| Compound | Space group | Method | Result |
|---|---|---|---|
| AgAu4Zn8 | #25 | r²SCAN | 450 nm reflectance 67 %; 550 nm reflectance 71 %; 633 nm reflectance 72 %; 650 nm reflectance 72 % |
| InSnTe | #166 | HSE06 | computed bandgap 0.33 eV |